Task: estimate the r2SCAN result for Ag<sub>5</sub>Au<sub>7</sub> (C2/m).
Answer: min. internuclear distance 2.889 Å

Q: What does PBEsol give for Sr3Mg2Al4 (C2/m)?
A: The min. internuclear distance is 2.724 Å.

Task: estimate the HSE06 result for manganese gallium oxide (C2/m) (remark: not the ground state).
Answer: min. internuclear distance 1.890 Å

Q: What does PBEsol give for Sr<sub>5</sub>N<sub>2</sub>S<sub>2</sub> (C2/m)?
A: The min. internuclear distance is 2.479 Å.

Q: What does r2SCAN give for AcCN2F (P21/m)?
A: The min. internuclear distance is 1.227 Å.

Q: What does r2SCAN give for VCoO<sub>4</sub> (C2/m)?
A: The min. internuclear distance is 1.638 Å.

Q: What does PBEsol give for AlIn<sub>2</sub>Sb<sub>3</sub> (Cm)?
A: The min. internuclear distance is 2.816 Å.

Q: What does HSE06 give for CuAlSeTe (Cc)?
A: The min. internuclear distance is 2.419 Å.

Task: estimate the r2SCAN result for AlAu<sub>2</sub>Ca<sub>2</sub> (C2/c).
Answer: min. internuclear distance 2.606 Å

Q: What does r2SCAN give for GaIn<sub>2</sub>Sc<sub>2</sub>N<sub>5</sub> (C2/m)?
A: The min. internuclear distance is 2.179 Å.

Q: What does r2SCAN give for GaTi<sub>3</sub>C (C2/m)?
A: The min. internuclear distance is 2.099 Å.

Task: estimate the PBEsol result for CaPSe3 (P21/c).
Answer: min. internuclear distance 2.192 Å